Sr2Cu2HfS5 [C2/m] | r2SCAN meta-GGA | root-mean-square displacement of Sr along one axis at 298 K: 0.115 angstrom | root-mean-square displacement of Cu along one axis at 298 K: 0.115 angstrom | root-mean-square displacement of Hf along one axis at 298 K: 0.090 angstrom | root-mean-square displacement of S along one axis at 298 K: 0.092 angstrom
Hf$_2$AlN MAX phase [P6$_3$/mmc] | r2SCAN meta-GGA | phonon cut-off frequency ν$_{max}$: 556 cm^-1 | ⟨ω$_{ph}$⟩: 259 cm^-1 | equivalent Debye temperature for the first phonon frequency moment: 497 K | largest phonon band gap: 121 cm^-1 | E$_{ZPE}$: 48.2 meV atom⁻¹ | constant-volume specific heat (Cv, 298 K): 0.214 J/(g K)
Hf$_2$GaN [P6$_3$/mmc] | r2SCAN meta-GGA | resistivity at 300 K with current parallel to a: 21 micro-ohm cm | electrical resistivity along the c axis at 300 K: 26 micro-ohm cm
CsBO$_2$ [R-3c] | r2SCAN meta-GGA | highest longitudinal-optic (LO) polar mode frequency: 1475 cm^-1
La$_3$Te$_2$S [P-3m1] | r2SCAN meta-GGA | electron–phonon coupling constant λ: 0.45 | relative contribution of the three lowest phonon branches to λ: 29 % | critical temperature for superconductivity: 0.42 K | T$_c$^aniso: 0.47 K | superconducting transition temperature from the McMillan formula: 0.48 K | Allen–Dynes T$_c$: 0.49 K
double perovskite La$_2$MgIrO$_6$ | r2SCAN meta-GGA | root-mean-square displacement of La along one axis at 298 K: 0.075 angstrom | root-mean-square displacement of Mg along one axis at 298 K: 0.068 angstrom | root-mean-square displacement of Ir along one axis at 298 K: 0.053 angstrom | root-mean-square displacement of O along one axis at 298 K: 0.085 angstrom
ordered InSb$_{0.25}$As$_{0.75}$ [P-43m] | r2SCAN+rVV10 | average linear CTE at 100 K: 2.5 ppm/°C | average linear CTE at 200 K: 4.6 ppm/°C | average linear CTE at 300 K: 5.2 ppm/°C | average linear CTE at 400 K: 5.4 ppm/°C | average linear CTE at 500 K: 5.5 ppm/°C | average linear CTE at 700 K: 5.6 ppm/°C
In2TeSe2 [I41md], holes | HSE06 + spin-orbit coupling | maximum power factor divided by relaxation time at 300 K: 3.7 ×10¹⁰ W/(m K² s) | maximum power factor divided by relaxation time at 600 K: 8.4 ×10¹⁰ W/(m K² s) | maximum power factor divided by relaxation time at 900 K: 12 ×10¹⁰ W/(m K² s)
DyCuGe [P6$_3$mc], n-type carriers | r2SCAN + spin-orbit coupling (remark: The undoped crystal's own electrons and holes change the coefficient by 10 μV/K or more up to 10²¹ per cm³ at 300 K, up to 10²¹ at 600 K and up to 10²¹ at 900 K, and the second set's often at heavier doping and lower temperature too. Those values hang on the overlap, and on giving electrons and holes the same relaxation time. r2SCAN can close a real gap. In the DFT code and without spin-orbit coupling, HSE06 gives these bands no gap) | thermoelectric power at 300 K and a carrier density of 1e+18 cm⁻³: -17 μV/K | thermoelectric power at 300 K and a carrier density of 1e+19 cm⁻³: -17 μV/K | thermoelectric power at 300 K and a carrier density of 1e+20 cm⁻³: -18 μV/K | thermoelectric power at 300 K and a carrier density of 1e+21 cm⁻³: -17 μV/K
LaGeS$_3$ [P2$_1$/c], mobile holes (h⁺) | HSE06 + spin-orbit coupling | thermoelectric power at 300 K and a carrier density of 1e+18 cm⁻³: 511 μV/K | thermoelectric power at 300 K and a carrier density of 1e+19 cm⁻³: 315 μV/K | thermoelectric power at 300 K and a carrier density of 1e+20 cm⁻³: 137 μV/K | thermoelectric power at 300 K and a carrier density of 1e+21 cm⁻³: 36 μV/K
CaLa2F8 [C2/m] | r2SCAN meta-GGA | average frequency weighted by the Ca partial VDOS: 204 cm^-1 | average frequency weighted by the La partial VDOS: 141 cm^-1 | average frequency weighted by the F partial VDOS: 263 cm^-1
alpha-Ti$_3$AlC$_2$ | r2SCAN + spin-orbit coupling (remark: The undoped crystal's own electrons and holes change the coefficient by 10 μV/K or more up to 10²¹ per cm³ at 300 K, up to 10²¹ at 600 K and up to 10²¹ at 900 K, and the second set's often at heavier doping and lower temperature too. Those values hang on the overlap, and on giving electrons and holes the same relaxation time. r2SCAN can close a real gap. HSE06 gives these bands no gap) | n$_i$(300 K): 7.9e+21 per cm³ | n$_i$(600 K): 7.9e+21 per cm³ | n$_i$(900 K): 8e+21 per cm³